a mean-field microkinetic model on r2SCAN+rVV10//rev-vdW-DF2 (worse than guessing on published processes) gives thermal ALD of rhodium on Rh(111) with RhCl3 as the precursor, followed by O2 and then H2 (doses: 10 Pa for 2 s then 100 Pa for 10 s then 100 Pa for 10 s, with 5 s purges) (remark: this model missed its lab check; the slab's lower magnetic state isn't used; unlimited, CVD-like growth from an endless supply of gas) a net Rh growth per cycle (400 °C) of 6.5 atoms/nm².